DFT results

Formula & Symmetry & Method & Energy of formation [eV per atom] \\
\hline
CoRhIr4 & Pmmn & r2SCAN meta-GGA & 0.0 \\
Sc2CuGa8 & P4/mmm & r2SCAN meta-GGA & -0.4 \\
Ba4Sr3Ca2 & C2/m & r2SCAN meta-GGA & 0.0 \\
Pd9Cu2Sb & P4/mmm & r2SCAN meta-GGA & -0.2 \\
La2CrN3 & C2/c & r2SCAN meta-GGA & -1.3 \\
EuIr2Ge2 & I4/mmm & r2SCAN meta-GGA & -0.8 \\
Sr3PdGa10O20 & C2/m & r2SCAN meta-GGA & -2.2 \\
Sc2HfCu & P4/mmm & r2SCAN meta-GGA & -0.1 \\
La6OsI10 & P-1 & r2SCAN+rVV10 & -1.5 \\
PtBr2Cl6 & C2/c & r2SCAN+rVV10 & -0.4 \\
Co2RhPd & P4/mmm & r2SCAN meta-GGA & 0.0 \\
Ni5GaAl2 & Cmmm & r2SCAN meta-GGA & -0.5 \\